Simulation summary

When amorphous Mo2C (without spin, neighbours within 0.45 Å of the summed covalent radii) is calculated with r²SCAN (remark: a learned potential made the glass), the mean number of C neighbours of C is 0.02, the mean number of Mo neighbors around C is 6.24, the mean number of C neighbors around Mo is 3.12 and the mean number of Mo neighbours of Mo is 11.40.